DFT results

ωB97M-V//PBE0-D3(BJ) gives the gas-phase reaction Sn(GeH3)Cl3 → SnCl3 + GeH3 a ΔH_diss(298 K) of the bond of 253.0 kJ/mol, a ΔG (298 K, 1 bar) of 204 kJ/mol, a ΔG (500 K, 1 bar) of 169 kJ/mol and a ΔG (700 K, 1 bar) of 134 kJ/mol.
scalar-relativistic LDA gives an isolated system of one neutral thallium atom and one neutral bismuth atom (lowest state found, head-on (180° c.m. scattering), c.m. energies) (remark: not checked against measurements) a minimum internuclear distance at a collision energy of 300 eV of 1.083 Å, a minimum internuclear distance at a collision energy of 1000 eV of 0.823 Å and a minimum internuclear distance at a collision energy of 3000 eV of 0.613 Å.
r2SCAN ΔSCF on r2SCAN+rVV10 geometries gives a surface Mo atom (bonded to 10 Mo, and to Cl and Ti of the adsorbate; 0.1 Å above the adsorbate-free surface's top heavy atom; one of 3 alike) beside the adsorbed product of the step TiCl3* → TiCl2* + Cl* (earlier: TiCl4 dissociates at its bond to Cl) on clean Mo(110) (coverage 0.89 × 10¹⁴ cm⁻²) (remark: its lab check passed, but had no case like this; the product may have lower forms) an E_B(Mo 3d5/2) (E_F = 0, calibrated to one experimental line) of 227.75 eV, a Mo 3d5/2 core-level shift with respect to the substrate line of -0.15 eV, an initial-state component of the Mo 3d5/2 binding energy shift with respect to the substrate line of -0.04 eV and a relaxation contribution to the Mo 3d5/2 chemical shift with respect to the substrate peak of -0.11 eV.
B3LYP-D4/C-PCM with no outer waters gives aqueous [VF2(OH)(H2O)3]⁺ (octahedral, doublet) a d(O–H) of the most positively charged hydrogen of 0.974 Å, a ZPE of 245.0 kJ/mol and a number of atoms coordinated to V of 6.
LAK + Boltzmann transport with a constant relaxation time predicts that Y3Tl5 in Cmcm (r2SCAN structure, axes b < a < c) (remark: the same calculation in r2SCAN missed its lab check on Hall coefficients for a constant mean free path; a component's sign depends on the scattering that is assumed) has a normal Hall coefficient at 295 K (low field along a, negative for n-type conduction) of -0.614 ×10⁻¹⁰ m³/C, a weak-field ordinary Hall coefficient at 295 K with the magnetic field along the b axis of -8.47 ×10⁻¹⁰ m³/C, an initial slope dρ_H/dB of the ordinary Hall resistivity at 295 K for B ∥ c (negative if electron-like) of -7.40 ×10⁻¹⁰ m³/C and an ordinary Hall effect (OHE) coefficient averaged over orientations at 295 K (weak field, negative for electrons) of -5.49 ×10⁻¹⁰ m³/C.
ωB97M-V//ωB97X-D3(BJ) gives the breakup of a free Ir(NO) molecule into atomic iridium and NO⁻ on electron capture (remark: not checked against measurements; unsure, as CCSD(T) disagrees; includes a large, rough spin-orbit shift) a thermochemical onset at 0 K of 2.07 eV.
PBEsol on r2SCAN+rVV10 geometries predicts that perovskite SrTiO3:La,Ga (2 La_Sr + 2 Ga_Ti per 8 f.u.) (one quasi-random cell, stress-free, space group Amm2, pseudocubic axes a ≤ b ≤ c) (remark: not checked against measurements; its symmetry isn't settled) has an average lanthanum Born charge along a of 4.29 e, an average Born effective charge of La along the b axis of 4.11 e, an avg. La Born effective charge (BEC, cc component) of 4.11 e, an average strontium Born charge along a of 2.52 e, an average Born effective charge of Sr along the b axis of 2.64 e and an avg. Sr Born effective charge (BEC, cc component) of 2.64 e.
HSE06//r2SCAN+rVV10 gives the reaction HF(g) → HF(surface, split or whole) on (0001) surface of α-Al2O3 with 2.9 HF per nm² adsorbed on the clean surface (A = 1.37 nm² per surface cell) (remark: not checked against measurements) an average ΔE of reaction over the coverage range from zero to the present coverage of -2.17 eV and an interval-averaged reaction energy (coverage from 0.7/nm² to the current coverage) of -2.15 eV.
optB88-vdW//rev-vdW-DF2 gives the bond scission of adsorbed AlH(CH3)F that gives AlHF* and CH3* on the Al-terminated (100) surface of RuAl (remark: the same calculation in rev-vdW-DF2 missed its lab check) an E_a from the adsorbed reactant of 1.33 eV and a saddle-point energy with respect to the gaseous reactant of -1.04 eV.
RPBE on r2SCAN+rVV10 geometries gives a shorted capacitor of wurtzite Al0.67Sc0.33N (0001) on Pt(111) and under Ti-ended TiN(111) (8 cation planes thick, ordered alloy with zigzag chains of the rarer cation, fcc Pt and rock-salt TiN strained to fit the film, abrupt single-domain model, at the top electrode) (remark: the same calculation in r2SCAN+rVV10 missed its lab check; the top electrode is strained by up to 5.6%; includes any change in the interface's bonding) a switching-induced shift of the electron injection barrier (P away from minus toward the electrode) of -0.94 eV.
HSE06 on r2SCAN geometries gives Ga substituting for Ge at the 90° Shockley partial in cubic Ge in Fd-3m (Burgers vector 1/6⟨112⟩, line along ⟨110⟩, glide plane (111), core structure: glide set, with the double-period reconstruction, one defect per 16.1 Å of line) (remark: not checked against measurements; an electronic state is unsure) a ground-state charge of the core-segregated defect with E_F at the middle of the band gap of -1 e and a most stable charge state in the bulk with the Fermi level at mid-gap of -1 e.
DFT (r2SCAN) gives an In atom (neighbours O at 2.04, 2.06 and 2.10 Å; H at 1.75 Å; nearest metal Zn at 2.97 Å; 1.75 Å from the defect) at interstitial H (charge -1; as H on metal; nearest metals In at 1.7 Å, In at 1.9 Å, In at 2.7 Å, In at 2.8 Å and In at 3.4 Å) in amorphous oxide of In and Zn in the atomic ratio 1:1 (remark: not checked against measurements; a learned potential made the glass; usually not the lowest form at this charge; without the cell's charged background, about 0.2 eV higher per unit of positive charge; with the core hole its sign may differ) an initial-state ΔBE(In 1s) vs. the In mean in the defect-free film of 0.59 eV and an In 1s binding energy shift without final-state effects, relative to the same atom in the absence of the defect of 0.21 eV.